DFT results

compound	space group	case	method	remark	result
N diffusion along the coincidence interface of Rh(111) with Ta-terminated WC-type TaN(0001)	-	matched at 16:13 surface cells, rotated by 13.9°, TaN strained by 1.5% and 1.5%	r2SCAN	this method missed its lab check; an idealized interface	energy of the substitutional N above the most stable state of N there 1.19 eV; energy of the interstitial N above the most stable state of N there 0.00 eV
ordered Hf₀.₅Zr₀.₅O₂	Pc	F dopant on an O site next to a Ga dopant on a Hf site, polar orthorhombic phase, Hf and Zr in alternate (001) planes, charge -1, spin 1/2, on the O site with 2 Hf and 1 Zr at a mean 2.11 Å, about C1 symmetry, nucleus: Hf with 7 O at 2.04 to 2.26 Å, 3.5 Å from the atom with the most spin	PBEsol on HSE06 geometries	this charge is never the stable one; the isotropic part lacks core polarization	isotropic ¹⁷⁷Hf hyperfine coupling a 6.15 MHz; axial ¹⁷⁷Hf hyperfine coupling b (A∥ = a + 2b) 0.59 MHz